First-principles data

Formula & Symmetry & Case & Functional & Remark & Result \\
\hline
pristine iridium (111) substrate & - & surface Ir atom (bonded to H and 9 Ir; level with the adsorbate-free surface's top heavy atom) beside intact adsorbed SiH2(NEt2)2, coverage 0.63 per nm² & r2SCAN on r2SCAN+rVV10 geometries & at best metastable, as a reacted form is lower & ground-state Bader charge of Ir -0.06 e; Q$_{Bader}$ of Ir (final state, incl. core-hole charge) -0.21 e \\
ZrN & Fm-3m & Ir migration by the interstitial mechanism & DFT (r2SCAN) & - & QTAIM charge of Ir in the ground-state configuration -1.52 e; μ(Ir) in the lowest-energy state 0 μ_B; ΔV$_{rel}$ (ground state) 27.3 Å3; shortest Ir–N interatomic distance in the most stable configuration 1.98 Å; shortest Ir–Zr interatomic distance in the most stable configuration 2.42 Å \\
TiSi$_2$ (titanium disilicide) & Cmcm, orthorhombic & interstitial Ir diffusion, axes a < c < b & DFT (r2SCAN) & - & QTAIM charge of Ir in the ground-state configuration -3.60 e; μ(Ir) in the lowest-energy state 0 μ_B; ΔV$_{rel}$ (ground state) 26.8 Å3; shortest Ir–Si interatomic distance in the most stable configuration 2.22 Å; shortest Ir–Ti interatomic distance in the most stable configuration 2.80 Å \\
an extra Ir atom in organosilicate glass (SiCOH) with one methyl group to three Si & - & charge -1, mean over cells' lowest sites & DFT (r2SCAN) & the glass is a bond-switching model & Bader charge on the Ir atom -0.49 e; total spin moment of the cell 0.0 μ_B \\
Ni2Si & Pnma & Ir on Si's site & DFT (r2SCAN) & - & Bader charge on Ir -0.63 e; atomic magnetic moment of iridium 0 μ_B; defect relaxation volume 6.5 Å3; shortest iridium-nickel distance 2.43 Å; shortest iridium-silicon distance 2.57 Å \\
interstitially incorporated Ir in amorphous WO$_3$ & - & charge +3, mean over cells & DFT (r2SCAN) & a learned potential made the glass; a saddle is unconfirmed & Bader charge of iridium (Ir) at the saddle point of the diffusion hop 1.38 e; total magnetization at the diffusion saddle point 1 μ_B; Ir nearest-neighbor distance at the top of the migration barrier 1.80 Å; E$_{strain}$(TS) of the amorphous host, migration 6.54 eV \\
TaN (tantalum nitride) & P-62m, hexagonal & Ir in an interstitial position (Ir$_\text{i}$) & DFT (r2SCAN) & - & Bader charge on Ir -1.52 e; atomic magnetic moment of iridium 0 μ_B; defect relaxation volume 23.1 Å3; shortest iridium-tantalum distance 2.25 Å; shortest iridium-nitrogen distance 2.29 Å \\
Mo (molybdenum) & Im-3m, cubic & (100) cleavage through a layer of substitutional Ir on Mo sites, 2.52 Ir per nm² or 1 per 4 primitive cells of the plane, neutral cell, cut between atomic planes 1.58 Å apart, with Ir on the relaxed surface after cleaving & DFT (r2SCAN) & r2SCAN probably overstates the clean faces' magnetism & Bader charge on Ir -1.15 e; shortest iridium-molybdenum distance 2.597 Å; Ir height above the topmost host atom -0.08 Å \\
interstitially incorporated Ir in amorphous Na$_2$Si$_2$O$_5$ & - & charge 0, mean over cells & DFT (r2SCAN) & a learned potential made the glass & Bader charge of iridium (Ir) at the saddle point of the diffusion hop -0.23 e; total magnetization at the diffusion saddle point 1 μ_B; Ir nearest-neighbor distance at the top of the migration barrier 2.00 Å; E$_{strain}$(TS) of the amorphous host, migration 3.04 eV \\